LiLa2AgO2Se2 (space group P-4m2) / HSE06+BSE / n_BSE(589 nm): 2.667
Au1 Co1 Mg1 Ta1 (space group P4mm), at the lattice parameters of MgTaPtAu / SCAN+rVV10 / density of states within about 0.2 eV of the Fermi energy: 0.728 states/eV per atom / average band velocity magnitude at E_F: 3.361 10⁵ m/s
Co1 Ru5 W2 (space group Amm2) / DFT-PBEsol / lowest zone-centre optic mode frequency (negative when imaginary): 99.26 cm^-1
Bi1 In1 S3 (space group R3m) / PET-OMat-S+D3(BJ) (machine-learned potential) (remark: without LO-TO splitting) / highest phonon wavenumber at q = 0 (without LO–TO splitting): 284 cm^-1
O8 Si2 Sn1 Zn3 (space group C2/m) / DFT-HSE06 / volume: 12.9 A^3/atom
Ba1 O6 Pb5 (space group C2/m) / MACE-MPA-0 (machine-learned potential) / volume: 20.0 A^3/atom
C2H3N (space group P2_1/c), at p = 1.5 GPa / r²SCAN+D3(BJ) / lowest zone-centre optic mode frequency (negative when imaginary): 90.80 cm^-1
Sr2PtAuZn12 (space group I4/mmm) / PET-OMAD-S (machine-learned potential) (remark: without LO-TO splitting) / highest phonon wavenumber at q = 0 (without LO–TO splitting): 200 cm^-1